SiGe (F-43m) with Zn on 6.25% of the Si sites (1.5×10²¹ cm⁻³), ordered alloy, periodic array of neutral dopants, at the undoped r2SCAN lattice, no spin-orbit coupling; HSE06 on r²SCAN geometries (remark: this method missed its lab check); calculated carrier-induced bandgap shift at matched hole density (undoped host, uniform neutralising background) 0.004 eV; hole effective mass from the plasma frequency (undoped host in jellium, same p) 0.387 mₑ; unscreened plasma frequency ħω_p (undoped host, same hole density, compensating jellium) 3.23 eV
interstitial H in amorphous In-Sn-O with an In/Sn atomic ratio of 1/1; HISS (remark: a learned potential made the glass; not checked against measurements; some of its traps are shallow in r2SCAN, and may ionise in a larger cell); standard deviation across sites of the energy of a hydroxyl next to two trapped electrons relative to the hydride in charge state -1 0.70 eV
bare RuAl(110), O atom (bonded to C, and to Ru of the surface; one of 2 alike) of intact adsorbed dicobalt hexacarbonyl tert-butylacetylene, coverage 1.00 per nm²; PBEsol ΔSCF on r²SCAN+rVV10 geometries (remark: not checked against measurements; partly dissociated, with a bond stretched by over 18%; at best metastable, as a reacted form is lower); ΔEB(O 1s) + Φ(adsorbate-free surface), relative to gaseous Co2(CO)6(HC≡CtBu), O bonded to C -3.78 eV
amorphous multicomponent oxide with In, Ga and Zn cations in a mole ratio of 1:2:1, H atom (of a hydroxyl; nearest O at 0.994 and 1.67 Å; its O has In at 2.20 Å (which has 5 O), In at 2.20 Å (6 O), Ga at 2.29 Å (5 O)) at interstitial H (charge -1; as a hydroxyl; nearest metals In at 2.6 Å, In at 2.6 Å, Ga at 2.7 Å, Ga at 2.8 Å and Ga at 3.0 Å); HSE06 on r²SCAN geometries (remark: such values missed their lab check, which had only other elements; a learned potential made the glass; metals trap two of the electrons, and in HSE06 such forms are almost never as stable as charge +1; includes a lasting rearrangement of the glass); nuclear quadrupole coupling constant C_Q of ²H 0.206 MHz; EFG asymmetry parameter η 0.08
Al2MgO4 spinel, iridium substitutional on magnesium (IrMg); G0W0 from r²SCAN + r²SCAN relaxation energies (remark: spin-orbit coupling matters here, and is left out; less sure for a partly filled d or f shell; an unsure finite-size correction; the host's gap may be too narrow; not converged with the cell's size; not checked against measurements); charge-state transition level (+3/+2) referenced to the VBM 1.71 eV; charge-state transition level (-2/-3) referenced to the VBM 7.38 eV
amorphous form of Ga2O3, Ga atom (bonded to 5 O; 3.82 Å from the defect) at interstitial H (charge -1; as a hydroxyl; nearest metals Ga at 2.4 Å, Ga at 2.4 Å, Ga at 2.9 Å, Ga at 3.3 Å and Ga at 3.4 Å); r²SCAN (remark: such values missed their lab check; a learned potential made the glass; metals trap two of the electrons; includes a lasting rearrangement of the glass); gallium-71 quadrupolar coupling C_Q -24.5 MHz; EFG asymmetry parameter η 0.76
ferroelectric LiO3Ta, cobalt substitutional on lithium (CoLi); HSE06 (remark: a further charge may be stable; this method missed its lab check); lower end of the stable charge-state range 0.00 e
Al0.75Sc0.25N in the flat-layer P6_3/mmc-type hexagonal structure (planarity imposed), with Mg on 8.33% and Ti on 8.33% of cation sites, σ = 0, single SQS configuration, Al28Sc12Ti4Mg4N48; r²SCAN+rVV10; mean Bader net atomic charge on aluminum 2.51 e; mean Bader net atomic charge on titanium 2.06 e; mean Bader net atomic charge on scandium 1.88 e; mean Bader net atomic charge on magnesium 1.70 e; mean Bader net atomic charge on nitrogen -2.25 e
initially bare GaAs(110), after adsorbing 13.3 H per nm², removal of one surface atom as GaH3(g), 1.35 nm² cell; rev-vdW-DF2//r²SCAN+rVV10 (remark: not checked against measurements; a rebuilt layer, which a real surface needn't reach; an upper bound); minimum removal energy over the sites sampled, any ligands coming from the surface 1.94 eV
amorphous In-Zn oxide (In:Zn = 1:5), In atom (bonded to 6 O at 2.07 to 2.42 Å), defect-free, quenched sample 5; HSE06 on r²SCAN geometries (remark: such values missed their lab check, which had only other elements; a learned potential made the glass); QCC C_Q for In-115 -311 MHz
interstitial H near the interface of SiO2 with GaN of either polarity, amorphous SiO2 side of interface 1, 1.8 Å in, GaN Ga face (0001), bonds to 1 O when q = +1, to 1 Si when q = -1; HISS (remark: one site in one model; shallow levels aren't counted; includes a wider rearrangement of the stack; its depth differs with its charge); stable charge state at the VBM of GaN 1 e; most stable defect charge when the Fermi energy is at the bottom of the GaN conduction band -1 e
outward O diffusion at CoSi2(111) (Si-terminated), O overlayer of areal density 10.1 nm⁻² (5 atoms per cell), most weakly held atom rising from its optimal site 2.58 to 5.16 Å beneath the surface to its optimal site no more than 2.58 Å beneath it, remainder left adsorbed; rev-vdW-DF2 (remark: not checked against measurements; the thin clean slab is slightly more stable with its upper planes slid; the layer reconstructs the surface, and other reconstructions may be lower; metastable, as a structure with a displaced host atom lies lower; the saddle leads to a state with a displaced host atom; not the effective barrier, as the route passes a lower minimum that would trap the atom); transition-state energy relative to the initial state, excluding zero-point energy 0.39 eV